Simulation summary

compound; space group; system; method; remark; result
trigonal InBPAs(11-20) surface; P3m1; 3.7 Å film; vdW-DF-C09; -; electron affinity 4.29 eV
Na2MnN2; P-3m1; (11-20) surface, 5.9 Å film; PBEsol; doubtful; "mean distance to the nearest neighbour 2.003 Å; distance between the film's outermost nuclei 6.158 Å; shortest distance between two atoms 1.704 Å"